Calculated properties

r2SCAN with HSE06 band edges gives the Nb_Ti defect in BaTi2O5 (space group Pnma) (4c site at fractional coordinates (0.27, 0.25, 0.9), growth optimized for forming this defect) a defect formation energy E^f for a mid-gap Fermi level of -1.04 eV.
DFT-r2SCAN gives VP2 (space group I4/mcm) a paramagnetic Curie–Weiss temperature of -91 K.
DFT-r2SCAN predicts that BaIr2B2 (space group Fddd) has an electric field gradient Vzz at Ir of 36.2 ×10²¹ V/m² and an Ir quadrupolar asymmetry parameter ηQ of 0.34.
r2SCAN+rVV10 gives MgZnSn2As4 (space group I-4) an As c-axis RMS displacement at 298 K of 0.102 angstrom and an rms vibrational amplitude of arsenic in a direction perpendicular to c at 298 K of 0.102 angstrom.
r2SCAN with HSE06 band edges gives Gd on Pb's site in Pb4Zr3TiO12 (space group P1) (site 1a at 0 0 0, in the growth that favours it most) (remark: further charges may be stable) a defect formation energy E^f for a mid-gap Fermi level of 0.35 eV.
DFT-r2SCAN predicts that CuPtWO6 (space group Pc) has a Cu a-axis RMS displacement at 298 K of 0.074 angstrom, a square root of the b-axis mean-square displacement of Cu at 298 K of 0.074 angstrom, a Cu c-axis RMS displacement at 298 K of 0.061 angstrom, a Pt a-axis RMS displacement at 298 K of 0.055 angstrom, a square root of the b-axis mean-square displacement of Pt at 298 K of 0.055 angstrom and a Pt c-axis RMS displacement at 298 K of 0.048 angstrom.
DFT-r2SCAN gives Sc4CN (space group C2/m) an electron occupation of the 3d subshell per scandium atom of 1.7, an occupied Sc 3d band centre relative to EF of -2.05 eV, an electron occupation of the 2p subshell per carbon atom of 3.5, an occupied C 2p band centre relative to EF of -2.57 eV, an electron occupation of the 2p subshell per nitrogen atom of 4.3 and an occupied N 2p band centre relative to EF of -4.17 eV.
r2SCAN with spin–orbit coupling predicts that CaMnBr4 (space group C2/m) has an orbital moment μL of Mn for b-axis magnetisation of 0.012 Bohr magnetons and a Mn orbital moment for magnetization along [301] of 0.013 Bohr magnetons.
DFT-r2SCAN predicts that TaPt9Ga2 (space group P4/mmm) has an electric field gradient Vzz at Ta of 0.25 ×10²¹ V/m², an absolute value of eQV_zz/h at the tantalum nucleus of 19.2 MHz and a position of the highest-frequency peak in the tantalum NQR spectrum of 4.11 MHz.
DFT-r2SCAN gives ZnAl2SeS3 (space group P1) a root-mean-square displacement of Zn along one axis at 298 K of 0.107 angstrom, a root-mean-square displacement of Al along one axis at 298 K of 0.093 angstrom, a root-mean-square displacement of Se along one axis at 298 K of 0.094 angstrom and a root-mean-square displacement of S along one axis at 298 K of 0.096 angstrom.
r2SCAN+U shifted to the HSE06 gap gives Ba3Mn2NbO9 (space group C2/m) a direct contribution to the absorption coefficient at 589 nm of 27 per μm.
DFT-r2SCAN gives Ca2La3N4 (space group C2/m) a La–N nearest-neighbor distance of 2.44 angstrom and a Ca–N nearest-neighbor distance of 2.47 angstrom.
DFT-r2SCAN predicts that Ni2Au2Zn3 (space group C2/m) has an electric field gradient Vzz at Au of 8.70 ×10²¹ V/m² and an Au quadrupolar asymmetry parameter ηQ of 0.01.
r2SCAN with HSE06 band edges predicts that the Sn_Nb defect in Ba6SnNb4O18 (space group R-3m) (6c site at fractional coordinates (0, 0, 0.28), growth optimized for forming this defect) has a formation energy E_f of the defect with charge 0 for a Fermi level at the top of the valence band of 1.53 eV and a formation energy E_f of the defect with charge -1 for a Fermi level at the top of the valence band of 2.33 eV.
HSE06 with spin–orbit coupling predicts that SrZrSe3 (space group Pnma) has an undoped c-axis Seebeck coefficient at 300 K of 132 μV/K.
DFT-r2SCAN predicts that recoil-free γ-ray resonance absorption by gold-197 in Nb3AuSn (space group P2_1/m) has a ΔEQ(Au) of -1.48 mm/s, an electric field gradient Vzz at Au of -13.9 ×10²¹ V/m² and an Au quadrupolar asymmetry parameter ηQ of 0.17.
DFT-HSE06 predicts that interstitial Ga in MgGaF5 (space group C2221) has a trap level Et − Ev (3+/+) of 5.48 eV and a trap depth Ec − Et (3+/+) of 2.86 eV.
DFT-r2SCAN gives Mg4Au5Sb (space group P4/mmm) an elastic stiffness constant C44 of 26.1 GPa.
DFT-r2SCAN gives KH4C2PO6 (space group P21) a root-mean-square displacement of K along one axis at 298 K of 0.153 angstrom, a root-mean-square displacement of H along one axis at 298 K of 0.189 angstrom, a root-mean-square displacement of C along one axis at 298 K of 0.134 angstrom, a root-mean-square displacement of P along one axis at 298 K of 0.116 angstrom and a root-mean-square displacement of O along one axis at 298 K of 0.151 angstrom.
r2SCAN+rVV10 gives AuGa2Se4 (space group P-42m) an electric field gradient Vzz at Au of -7.96 ×10²¹ V/m², an Au quadrupolar asymmetry parameter ηQ of 0.00, an absolute value of eQV_zz/h at the gold nucleus of 105 MHz and a position of the highest-frequency peak in the gold NQR spectrum of 52.6 MHz.
r2SCAN with spin–orbit coupling predicts that MnNi4Si (space group C2/m) has an orbital moment μL of Mn for b-axis magnetisation of 0.017 Bohr magnetons and a Mn orbital magnetic moment (spin quantization axis along [0.48 0 1]) of 0.017 Bohr magnetons.
r2SCAN with spin–orbit coupling gives CrCo5Al4 (space group P4/mmm) a magnetocrystalline anisotropy energy per unit volume of -0.060 MJ/m³ and an E_MAE of -0.014 meV per magnetic atom.
r2SCAN+rVV10 with independent particles and G0W0's gap, where absorption reaches 1 per μm predicts that γ-CuI (space group F-43m) (geometry optimized at the r²SCAN+rVV10 level) has a calculated optical gap of 2.99 eV. Measurements on it find a band gap of 2.95 eV (sphalerite, 298 K, direct).
r2SCAN with HSE06 band edges gives V on Ga's site in GaAlF6 (space group R-3) (in the growth that favours it most) a formation energy E_f of the defect with charge +2 for a Fermi level at the top of the valence band of -6.08 eV, a formation energy E_f of the defect with charge +1 for a Fermi level at the top of the valence band of -3.97 eV, a formation energy E_f of the defect with charge 0 for a Fermi level at the top of the valence band of 0.07 eV and a formation energy E_f of the defect with charge -1 for a Fermi level at the top of the valence band of 7.42 eV.
DFT-r2SCAN gives recoil-free γ-ray resonance absorption by gold-197 in Ca3AgAu4 (space group P4/mmm) a ΔEQ(Au) of 1.32 mm/s, an electric field gradient Vzz at Au of 10.9 ×10²¹ V/m² and an Au quadrupolar asymmetry parameter ηQ of 0.94.
DFT-r2SCAN predicts that CdZn2S3 (space group Cc) has a Cd a-axis RMS displacement at 298 K of 0.117 angstrom, a square root of the b-axis mean-square displacement of Cd at 298 K of 0.116 angstrom, a Cd c-axis RMS displacement at 298 K of 0.120 angstrom, a Zn a-axis RMS displacement at 298 K of 0.107 angstrom, a square root of the b-axis mean-square displacement of Zn at 298 K of 0.107 angstrom and a Zn c-axis RMS displacement at 298 K of 0.108 angstrom.
DFT-r2SCAN gives VFe2Ir (space group P4/mmm) a Fe quadrupolar asymmetry parameter ηQ of 0.74.
DFT-r2SCAN predicts that ZrNi2Au (space group I-4m2) has an electric field gradient Vzz at Au of -0.46 ×10²¹ V/m² and an Au quadrupolar asymmetry parameter ηQ of 0.00.
DFT-r2SCAN gives recoil-free γ-ray resonance absorption by iridium-193 in Y2FeIrSi2 (space group P-4m2) a ΔEQ(Ir) of 1.20 mm/s, an electric field gradient Vzz at Ir of 7.76 ×10²¹ V/m² and an Ir quadrupolar asymmetry parameter ηQ of 0.07.
r2SCAN with HSE06 band edges predicts that interstitial Se in YAgSe2 (space group P212121) (remark: further charges may be stable) has an E_ZPL (hole capture, initial charge -2) of 1.08 eV.
DFT-r2SCAN gives TiV6Mo2 (space group C2/m) an elastic stiffness constant C44 of 32.0 GPa.
DFT-r2SCAN gives the 193Ir Mössbauer spectrum of LaIrPtGa5 (space group Imm2) a ΔEQ(Ir) of 0.60 mm/s, an electric field gradient Vzz at Ir of 3.41 ×10²¹ V/m² and an Ir quadrupolar asymmetry parameter ηQ of 0.94.